First-principles data

CaPdAuGa2, (100)-oriented slab, thickness ≈ 8 Å, indices referred to the ordered cell, Cu substituted for the outermost Au / r²SCAN / work function 3.7 eV
CuGe2As3 (space group Imm2, #44), (1 0 0) face, t_film = 5.9 Å / HSE / average DOS within approximately ±0.2 eV of the Fermi level 0.309 states/eV per atom
K2MgH3F (space group Immm, #71) / DFT-LDA (remark: doubtful: it includes the strain energy of another functional's geometry) / heat of formation -1.2 eV atom⁻¹
SiTe (space group P-3m1, #164), 2D form, layer count 4 / HSE / work function 3.8 eV
chalcopyrite MgSiP2, Bi_Si, site fraction 1/10 / WC / total spin moment per cell 0.963 μ_B / maximum atom-resolved spin moment 0.138 μ_B
WMoC (space group P-3m1, #164), (10-10) face, t_film = 7.9 Å / HSE (remark: doubtful: it includes the strain energy of another functional's geometry) / γ_surf 3.3 J/m^2
CaZnSn (space group F-43m, #216), Ca_Sn^{×}, periodic cell with 24 atoms / r²SCAN / average DOS within approximately ±0.4 eV of the Fermi level 0.277 states/eV per atom
Zn2Cr3O8 (space group C2/m), (100) surface, 9.5 Å film / HSE / valence band maximum below the vacuum level 7.1 eV
Mg2AgInSe4 (space group I-42m) / GGA-PBEsol / heat of formation -0.8 eV atom⁻¹
Pt8Sn (space group I4/mmm, #139), (0 0 1) face, t_film = 5.9 Å / r²SCAN / γ_surf 1.8 J/m^2
W3CoB3 (space group Cmcm, #63), V_B^{×} (9-fold site), 42-atom simulation cell, with respect to the elemental phases / PET-OMat-S (machine-learned potential) / formation energy 1.3 eV
Cu2HfSe2S (space group P2_1/m, #11) / GGA-PBEsol / optical transition energy (median) 3.069 eV / alloy formation enthalpy from the P21/m parent compounds Cu2HfS3 and Cu2HfSe3 -8.955 meV atom⁻¹